DFT results

Calculations on AuCrO<sub>4</sub>Rb [Cmcm] with HSE06 yield a calculated smallest valence-to-conduction band separation at the same k-point of 2.19 eV.
With PBEsol, we obtain for rock-salt titanium monocarbide an electron-phonon-coupling-weighted log-average phonon energy of 50.3 meV and an electron–phonon coupling constant times mean square phonon energy of 686 meV².
Calculations on Cl<sub>4</sub>FInZr [Pmmn] with r2SCAN+rVV10 yield a total magnetic moment per atom of 0.00 μ_B/atom.
With r2SCAN, we obtain for Ca<sub>2</sub>F<sub>6</sub>Mg [P312] a V/N of 13.9 A^3/atom.
Calculations on KNaTa2S4 [P-3m1] (temperature: 300) with r2SCAN yield a phonon thermal conductivity κ<sub>ph</sub> in the direction where it is highest, from the Boltzmann equation with r2SCAN at 300 K of 23.37 W/m·K, a κ<sub>lat</sub> along the lowest-conductivity axis (T = 300 K, r²SCAN) of 3.55 W/m·K, a lattice thermal conductivity anisotropy κ<sub>max</sub>/κ<sub>min</sub> at 300 K (r2SCAN) of 6.6, an isotope-pure κ<sub>ph</sub> at T = 300 K, averaged over directions (BTE, r2SCAN) of 16.97 W/m·K, a mean phonon Γ/ω (r2SCAN, 300 K) of 0.7 % and a Wigner coherence term as a fraction of the total lattice thermal conductivity at 300 K (r2SCAN, Boltzmann transport) of 0.0 %.
Calculations on K3NbO(HF2)F5 [C2/c] with r2SCAN yield a formation energy per atom of -3.00 eV atom⁻¹.
Calculations on CCdILu [P-3m1] with r2SCAN+D4 yield a volumetric mass density of 8.06 g/cm3.
Calculations on Be<sub>4</sub>La<sub>5</sub>Mg<sub>2</sub>Si<sub>6</sub> [Pmmm] with r2SCAN yield a volumetric mass density of 4.45 g/cm3 and a cohesive energy (E<sub>coh</sub>) of 4.48 eV atom⁻¹.
With r2SCAN, we obtain for Ge<sub>3</sub>Y<sub>5</sub> [P6<sub>3</sub>/mcm] a Fermi velocity v<sub>F</sub> of 2.24 10⁵ m/s.
With vdW-DF-cx, we obtain for BCl<sub>2</sub>H<sub>4</sub>Tl<sub>3</sub> [P3m1] a volumetric mass density of 6.46 g/cm3.
With PBEsol, at 300 K with vibrations, we obtain for DyWN2 [C2/m] a finite-temperature volume V at 300 K (DFT-PBEsol, vibrations included) of 11.82 A^3/atom.
With r2SCAN+rVV10 with independent particles and r2SCAN+rVV10's gap, where absorption reaches 1 per μm, we obtain for CaNa<sub>5</sub>SbSn [P-6m2] (remark: by direct transitions alone, 0.18 eV above the indirect gap) an absorption onset (α = 1 μm⁻¹) of 0.69 eV.